Crystal & Space group & Case & Theory & Remark & Highest phonon wavenumber at q = 0 (without LO–TO splitting) [cm⁻¹] \\
\hline
GaAlNAs & P3m1, trigonal & biaxial ε_∥ = +1%, (0001) plane & SevenNet-0 (machine-learned potential) & without LO-TO splitting & 603 \\
InAlSb2 & P-4m2, tetragonal & biaxial ε_∥ = -0.75%, (001) plane & PET-MAD-S 1.6 (machine-learned potential) & without LO-TO splitting & 311 \\